Computed values

A slab model of the (111) surface of GaMg₃ (about 12 Å thick) was studied in PBEsol (remark: doubtful), where its density of states within about 0.2 eV of the Fermi level equals 0.419 states/eV per atom. Within HSE06, NaO₂Cl(010) surface (C2/c, monoclinic) (12.9 Å film) is found to have a mean distance to the nearest neighbour of 1.763 Å, a distance between the film's outermost nuclei of 11.16 Å and a shortest distance between two atoms of 1.555 Å. Within r²SCAN+rVV10, NbNa₃S₂Se₂ (Fmm2, orthorhombic) is found to have a theoretical widest gap near the Fermi level of 1.823 eV and a theoretical gap between filled and empty levels of 1.823 eV. Within r²SCAN, AgAu₂RhMg₄(11-20) surface (R-3m, rhombohedral) (11.3 Å film) is found to have a surface energy of 1.07 J/m². Co₂PdGe₂(101) surface (P4/mbm, tetragonal) (8.8 Å film) was studied in optB88-vdW (remark: doubtful: it includes the strain energy of another functional's geometry), where its surface energy equals 1.60 J/m². Se(As) in a sheet of AsP₃ (1 in 12) was studied in r²SCAN+rVV10 (remark: doubtful), where its electron affinity equals 4.51 eV. BiCuBa(11-20) surface (P-6m2, hexagonal) (11.6 Å film) was studied in LDA (remark: doubtful: it includes the strain energy of another functional's geometry), where its surface energy equals 0.73 J/m². Neutral Ni(Cu) in Al₂CuNi₃ (P4/mmm, tetragonal) (24-atom cell) was studied in SCAN+rVV10 (remark: doubtful: the average over energy may be far from the value at the Fermi level itself, and can even change the other way), where its density of states within about 0.4 eV of the Fermi level equals 0.515 states/eV per atom. Within LDA, CsBH₄(110) surface (F-43m, cubic) (12.8 Å film) is found to have an ionization potential of 6.12 eV. NiCsBr₃(11-20) surface (P6₃/mmc, hexagonal) (11.1 Å film) was studied in HSE06, where its ionization potential equals 6.57 eV. The (10-10) surface of Sc3Pt2Ag3 (P-62m) (6.3 Å film) was studied in r²SCAN, where its work function equals 3.60 eV. Within r²SCAN+rVV10, Al₂InNi₃(110) surface (P4/mmm, tetragonal) (8.3 Å film) (remark: doubtful: it includes the strain energy of another functional's geometry) is found to have a surface energy of 1.70 J/m². Sc₄Si₃GeO₁₄ (P1, triclinic) was studied in PBEsol, where its hole mass (harmonic mean over directions) equals 1.829 m_e and its energy of mixing from Sc2Si2O7 and Sc2Ge2O7 in the P21/c structure equals 3.849 meV/atom. Ru₂VMg(110) surface (P4/mmm, tetragonal) (4.2 Å film) was studied in r²SCAN, where its density of states within about 0.2 eV of the Fermi level equals 1.009 states/eV per atom. Zn₄Cu₃Ru (P4/mmm, tetragonal) was studied in r²SCAN, where its lattice constant a equals 3.929 Å and its lattice constant c equals 6.581 Å. A slab model of the (001) surface of Cu₄NiPt₄ (about 7 Å thick (on the ordered crystal's own axes), with Li for the outermost Cu) was studied in HSE06, where its work function equals 4.09 eV. Neutral V(Ga) (next to 8 Al and 4 Ga) in Al₇Ga₅ (C2/m, monoclinic) (36-atom cell) was studied in LDA, where its density of states within about 0.4 eV of the Fermi level equals 0.406 states/eV per atom. Within PBEsol, Sn(Pt) (site 3 of 4) in β-Pt₃Nb (1 in 24) is found to have a lattice constant a of 4.896 Å, a lattice constant b of 5.528 Å, a lattice constant c of 9.369 Å, a mean distance from the doped site to its 12 nearest neighbours of 2.845 Å and a change in volume per atom of 1.182 %. Within PBEsol, Pt(Ir) (next to 12 Ir) in Ir₇Cr (Fm-3m, cubic) (1 in 28) is found to have a density of states within about 0.4 eV of the Fermi level of 0.879 states/eV per atom, a spin polarisation near the Fermi level of 12.16 % and a largest spin moment on one atom of 1.829 μB. S(Se) in NpOSe (P4/nmm, tetragonal) (1 in 8) was studied in r²SCAN (remark: doubtful), where its density of states within about 0.4 eV of the Fermi level equals 0.372 states/eV per atom and its spin polarisation near the Fermi level equals 82.80 %. Rb₂TeBr₃ClI₂ (Cm, monoclinic) was studied in PBEsol, where its volume equals 36.5 Å³ per atom. Titanium-site vanadium in Nb₃TiS₆ (P6₃22, hexagonal) (1 in 4) was studied in PBEsol, where its lattice constant a equals 5.716 Å, its lattice constant c equals 12.25 Å, its mean distance from the doped site to its 6 nearest neighbours equals 2.380 Å and its change in volume per atom equals -0.603 %. Ga₃VHf₄ (I4/mcm, tetragonal) was studied in r²SCAN, where its density of states within about 0.4 eV of the Fermi level equals 0.891 states/eV per atom. Si(Al) in AlInY₂N₄ (Pm, monoclinic) (1 in 4) was studied in PBEsol, where its theoretical widest gap near the Fermi level equals 0.723 eV and its theoretical gap between filled and empty levels equals 0.000 eV.